First-principles data

* Cu2CdSiSe4 [#31]: DFT-r2SCAN lowest q = 0 optical phonon frequency ν_opt (minus sign if imaginary) 40.82 1/cm
* Ca2LaTaO6 [#148], +0.8% biaxial strain in the (0001) plane: MACE-MPA-0 (machine-learned potential) strain energy 1.667 meV/atom, mean in-plane stress (negative in compression) 2.215 GPa
* Se2S [C2], -0.5% biaxial strain in the (010) plane: rVV10 (remark: doubtful: it relaxed to a cell whose proportions differ from the given one's by over 8%) lowest q = 0 optical phonon frequency ν_opt (minus sign if imaginary) 118.2 1/cm
* FrAuS [Cmcm]: PET-MAD-S 1.6+D3(BJ) (machine-learned potential) (remark: doubtful: it relaxed to a cell whose proportions differ from the given one's by over 8%) ΔHf -0.82 eV/atom
* Co2Al2Si [#164], +1% uniaxial strain along [0001]: DFT (LDA) electronic DOS in a window of about ±0.2 eV centered on the Fermi energy 0.585 states/eV per atom, strain energy 0.999 meV/atom, uniaxial stress σ (positive in tension) 2.686 GPa
* HfSSe [#156], at 4 GPa: PBEsol0 calculated minimum direct band gap 2.446 eV
* Cd3N2 [#167]: SevenNet-0 (machine-learned potential) elastic stiffness c44 27.52 GPa, VRH Poisson's ratio 0.378, longitudinal acoustic velocity (polycrystalline average) 4.351 km s⁻¹, isotropic aggregate VS 1.929 km s⁻¹, θD from elastic constants 255.9 K
* Cu2FeBr4 [I-42m]: DFT-HSE06 ω_max(Γ) of the simulation cell 243.7 1/cm, largest atomic spin magnetic moment 3.627 μ_B
* Ba4P2ClBr [P2/m]: GAM θD from elastic constants 193.0 K
* SbVO4 [#141]: DFT-HSE06 calculated minimum direct band gap 2.460 eV, harmonic average of the effective mass of holes over crystal directions 0.488 m_e
* RbCuTe [#187], on the lattice of KCuTe: evGW0@r2SCAN calculated minimum direct band gap 1.785 eV
* HfZrCuZn [P4mm]: optB88-vdW calculated VBM–CBM gap 0.00 eV